At the r2SCAN meta-GGA level, an O atom (bonded to 4 In; 3.52 Å from the defect) at an O vacancy (charge +2; the missing O was bonded to 1 In and 2 Ga; nearest metals Ga at 2.1 Å, In at 2.3 Å, Ga at 2.8 Å, In at 3.4 Å and Ga at 3.4 Å) in amorphous indium-gallium oxide (3:1 In:Ga) (remark: such values missed their lab check; a learned potential made the glass; includes a lasting rearrangement of the glass) shows a ¹⁷O C_Q of 3.74 MHz and an asymmetry parameter η of the electric field gradient tensor of 0.75. At the HSE06 on r2SCAN geometries level, an O atom (bonded to 3 In and 1 Ga; 2.82 Å from the defect) at an O vacancy holding two H (charge +2; as one H on metal and a hydroxyl; the missing O was bonded to 2 In, 1 Ga and 1 Zn; nearest metals In at 2.0 Å, In at 2.2 Å, Ga at 2.2 Å, Zn at 2.9 Å and Ga at 3.4 Å) in amorphous multicomponent oxide with In, Ga and Zn cations in a mole ratio of 3:1:2 (remark: such values missed their lab check; a learned potential made the glass) shows a ¹⁷O C_Q of -2.72 MHz. According to LAK on r2SCAN geometries, an O atom (bonded to 2 In and 1 Ga at 1.84 to 2.19 Å) in amorphous multicomponent oxide with In, Ga and Zn cations in a mole ratio of 4:2:3 (defect-free, melt-quenched sample 6) (remark: such values missed their lab check; a learned potential made the glass; the sign means little, as η is near 1) has a ¹⁷O C_Q of 4.43 MHz. At the r2SCAN meta-GGA level, an O atom (bonded to 3 In and 1 Ga; 3.53 Å from the defect) at interstitial H (charge -1; as H on metal; nearest metals In at 1.8 Å, In at 2.1 Å, In at 2.8 Å, In at 2.8 Å and In at 2.8 Å) in amorphous multicomponent oxide with In, Ga and Zn cations in a mole ratio of 10:1:1 (remark: such values missed their lab check; a learned potential made the glass; usually not the lowest form at this charge) shows a ¹⁷O C_Q of 2.26 MHz and an asymmetry parameter η of the electric field gradient tensor of 0.11. According to r2SCAN meta-GGA, an O atom (bonded to 2 Ga and 1 Zn at 1.82 to 1.99 Å) in amorphous multicomponent oxide with In, Ga and Zn cations in a mole ratio of 1:2:1 (defect-free, melt-quenched sample 2) (remark: such values missed their lab check; a learned potential made the glass) has a ¹⁷O C_Q of 5.39 MHz and an asymmetry parameter η of the electric field gradient tensor of 0.47. According to r2SCAN with semicore states, an O atom (bonded to 1 In, 1 Ga and 1 Zn at 1.87 to 2.05 Å) in a-InGaZnO₄ cooled at a rate of 270 × 10¹² K/s (defect-free, melt-quenched sample 7) (remark: such values missed their lab check; a learned potential made the glass) has a ¹⁷O C_Q of 5.46 MHz. According to r2SCAN meta-GGA, an O atom (bonded to 2 In and 1 Ga; 2.52 Å from the defect) at an O vacancy holding one H (charge -1; as H on metal; the missing O was bonded to 3 In and 1 Ga; nearest metals Ga at 1.6 Å, In at 1.7 Å, In at 2.3 Å, In at 2.5 Å and Ga at 3.7 Å) in amorphous multicomponent oxide with In, Ga and Zn cations in a mole ratio of 3:2:1 (remark: such values missed their lab check; a learned potential made the glass; it may ionize in a larger cell; metals trap two of the electrons, and in HSE06 such forms are almost never as stable as charge +1) has a ¹⁷O C_Q of 5.36 MHz and an asymmetry parameter η of the electric field gradient tensor of 0.20. At the LAK on r2SCAN geometries level, an O atom (bonded to 3 In and 1 Zn; 3.40 Å from the defect) at an O vacancy (charge +2; the missing O was bonded to 3 In; nearest metals In at 2.3 Å, In at 2.6 Å, In at 2.6 Å, Zn at 2.9 Å and In at 2.9 Å) in amorphous multicomponent oxide with In, Ga and Zn cations in a mole ratio of 5:1:3 (remark: such values missed their lab check; a learned potential made the glass) shows a ¹⁷O C_Q of -2.32 MHz. According to HSE06 on r2SCAN geometries, an O atom (bonded to 1 In, 1 Ga and 2 Zn; 3.64 Å from the defect) at interstitial H (charge -1; as H on metal; nearest metals Zn at 1.6 Å, Ga at 1.8 Å, Zn at 2.8 Å, Zn at 2.9 Å and Ga at 2.9 Å) in amorphous multicomponent oxide with In, Ga and Zn cations in a mole ratio of 1:3:2 (remark: such values missed their lab check; a learned potential made the glass; usually not the lowest form at this charge) has a ¹⁷O C_Q of -4.01 MHz. At the LAK on r2SCAN geometries level, an O atom (bonded to 1 Ga and 3 Zn; 2.85 Å from the defect) at interstitial H (charge -1; as H on metal; nearest metals Zn at 1.6 Å, Zn at 1.7 Å, Zn at 2.7 Å, Zn at 3.0 Å and Zn at 3.0 Å) in amorphous multicomponent oxide with In, Ga and Zn cations in a mole ratio of 1:3:6 (remark: such values missed their lab check; a learned potential made the glass; usually not the lowest form at this charge; the sign means little, as η is near 1) shows a ¹⁷O C_Q of 1.85 MHz. According to LAK on r2SCAN geometries, an O atom (bonded to 1 In and 2 Ga at 1.84 to 2.34 Å) in amorphous multicomponent oxide with In, Ga and Zn cations in a mole ratio of 2:2:1 (defect-free, melt-quenched sample 1) (remark: such values missed their lab check; a learned potential made the glass) has a ¹⁷O C_Q of 4.22 MHz. According to r2SCAN meta-GGA, an O atom (bonded to 1 In and 2 Ga at 1.86 to 2.20 Å) in amorphous multicomponent oxide with In, Ga and Zn cations in a mole ratio of 1:1:2 (defect-free, melt-quenched sample 2) (remark: such values missed their lab check; a learned potential made the glass) has a ¹⁷O C_Q of 4.11 MHz and an asymmetry parameter η of the electric field gradient tensor of 0.20. According to r2SCAN meta-GGA, an O atom (bonded to 3 Ga; 2.84 Å from the defect) at interstitial H (charge +1; as a hydroxyl; nearest metals Ga at 2.4 Å, Ga at 2.5 Å, Ga at 2.5 Å, Ga at 2.7 Å and Ga at 2.8 Å) in amorphous Ga2O3 (remark: such values missed their lab check; a learned potential made the glass) has a ¹⁷O C_Q of 5.95 MHz and an asymmetry parameter η of the electric field gradient tensor of 0.22. According to r2SCAN meta-GGA, an O atom (bonded to 2 Ga and 1 Zn; to 2 Ga and 2 Zn without the defect; 3.98 Å from the defect) at interstitial H (charge +1; as a hydroxyl; nearest metals Zn at 2.3 Å, Zn at 2.4 Å, Ga at 2.5 Å, Zn at 2.5 Å and Zn at 2.6 Å) in amorphous Ga-Zn oxide (Ga:Zn = 1:2) (remark: such values missed their lab check; a learned potential made the glass) has a ¹⁷O C_Q of 5.31 MHz and an asymmetry parameter η of the electric field gradient tensor of 0.39. According to LAK on r2SCAN geometries, an O atom (bonded to 3 In and 1 Zn; 3.68 Å from the defect) at an O vacancy (charge +2; the missing O was bonded to 2 In and 2 Zn; nearest metals Zn at 2.2 Å, In at 2.4 Å, In at 2.5 Å, Zn at 2.7 Å and Ga at 3.4 Å) in amorphous multicomponent oxide with In, Ga and Zn cations in a mole ratio of 3:1:1 (remark: such values missed their lab check; a learned potential made the glass) has a ¹⁷O C_Q of -2.94 MHz. According to HSE06 on r2SCAN geometries, an O atom (bonded to 4 Zn; 3.51 Å from the defect) at interstitial H (charge -1; as H on metal; nearest metals Zn at 1.7 Å, Zn at 1.7 Å, In at 2.8 Å, Ga at 3.0 Å and Zn at 3.4 Å) in amorphous multicomponent oxide with In, Ga and Zn cations in a mole ratio of 1:1:4 (remark: such values missed their lab check; a learned potential made the glass; usually not the lowest form at this charge; the sign means little, as η is near 1) has a ¹⁷O C_Q of 1.29 MHz. At the r2SCAN with semicore states level, an O atom (bonded to 1 Ga and 3 Zn at 1.92 to 2.05 Å) in amorphous gallium-zinc oxide (1:1 Ga:Zn) (defect-free, melt-quenched sample 1) (remark: such values missed their lab check; a learned potential made the glass) shows a ¹⁷O C_Q of 1.94 MHz. According to r2SCAN meta-GGA, an O atom (of a hydroxyl; neighbours Ga at 1.94 Å (which has 5 O), In at 2.20 Å (6 O); H at 0.985 Å; 0.99 Å from the defect) at interstitial H (charge -1; as a hydroxyl; nearest metals Ga at 2.5 Å, Ga at 2.6 Å, In at 2.7 Å, In at 2.7 Å and In at 2.8 Å) in amorphous multicomponent oxide with In, Ga and Zn cations in a mole ratio of 2:1:1 (remark: such values missed their lab check; a learned potential made the glass; metals trap two of the electrons, and in HSE06 such forms are almost never as stable as charge +1; includes a lasting rearrangement of the glass) has a ¹⁷O C_Q of -4.57 MHz and an asymmetry parameter η of the electric field gradient tensor of 0.75. According to r2SCAN meta-GGA, an O atom (bonded to 4 Zn at 1.91 to 2.05 Å) in amorphous indium-zinc oxide (1:3 In:Zn) (defect-free, melt-quenched sample 4) (remark: such values missed their lab check; a learned potential made the glass; the sign means little, as η is near 1) has a ¹⁷O C_Q of 2.70 MHz and an asymmetry parameter η of the electric field gradient tensor of 0.90. According to r2SCAN meta-GGA, an O atom (bonded to 3 In; 3.78 Å from the defect) at an O vacancy holding one H (charge +1; as H on metal; the missing O was bonded to 3 In and 1 Ga; nearest metals In at 2.1 Å, Ga at 2.1 Å, In at 2.4 Å, In at 2.6 Å and In at 3.3 Å) in amorphous In-Ga oxide (In:Ga = 2:1) (remark: such values missed their lab check; a learned potential made the glass) has a ¹⁷O C_Q of -3.26 MHz and an asymmetry parameter η of the electric field gradient tensor of 0.88. At the LAK on r2SCAN geometries level, an O atom (neighbours Ga at 1.82 Å (which has 5 O), Ga at 2.05 Å (4 O), In at 2.21 Å (4 O); 2.05 Å from the defect) at an O vacancy holding one H (charge -1; as H on metal; the missing O was bonded to 3 Ga; nearest metals Ga at 1.8 Å, Ga at 2.0 Å, Ga at 2.3 Å, In at 2.8 Å and Ga at 2.9 Å) in amorphous In-Ga-Zn oxide (In:Ga:Zn = 1:4:1) (remark: such values missed their lab check; a learned potential made the glass; metals trap two of the electrons, and in HSE06 such forms are almost never as stable as charge +1; includes a lasting rearrangement of the glass; the sign means little, as η is near 1) shows a ¹⁷O C_Q of -2.59 MHz and an asymmetry parameter η of the electric field gradient tensor of 0.90. At the HSE06 on r2SCAN geometries level, an O atom (neighbours Ga at 1.84 Å (which has 4 O), Ga at 1.89 Å (4 O), In at 2.23 Å (5 O); 2.31 Å from the defect) at interstitial H (charge -1; as H on metal; nearest metals Ga at 1.6 Å, In at 1.8 Å, Ga at 3.3 Å, In at 3.3 Å and In at 3.5 Å) in amorphous indium-gallium oxide (1:1 In:Ga) (remark: such values missed their lab check; a learned potential made the glass; usually not the lowest form at this charge; includes a lasting rearrangement of the glass) shows a ¹⁷O C_Q of 5.44 MHz and an asymmetry parameter η of the electric field gradient tensor of 0.30. According to r2SCAN meta-GGA, an O atom (bonded to 4 In; to 3 In without the defect; 2.99 Å from the defect) at interstitial H (charge -1; as a hydroxyl; nearest metals In at 2.6 Å, In at 2.7 Å, In at 2.7 Å, In at 3.2 Å and In at 3.2 Å) in amorphous In₂O₃ (a-In₂O₃) (remark: such values missed their lab check; a learned potential made the glass; it may ionize in a larger cell; metals trap two of the electrons, and in HSE06 such forms are almost never as stable as charge +1; includes a lasting rearrangement of the glass) has a ¹⁷O C_Q of -2.33 MHz and an asymmetry parameter η of the electric field gradient tensor of 0.07. At the r2SCAN meta-GGA level, an O atom (bonded to 1 Ga and 3 Zn; 3.60 Å from the defect) at interstitial H (charge -1; as a hydroxyl; nearest metals Zn at 2.5 Å, Zn at 2.5 Å, Zn at 2.6 Å, Zn at 2.6 Å and Zn at 3.1 Å) in amorphous gallium-zinc oxide (1:5 Ga:Zn) (remark: such values missed their lab check; a learned potential made the glass; metals trap two of the electrons, and in HSE06 such forms are almost never as stable as charge +1; includes a lasting rearrangement of the glass) shows a ¹⁷O C_Q of -2.74 MHz and an asymmetry parameter η of the electric field gradient tensor of 0.58.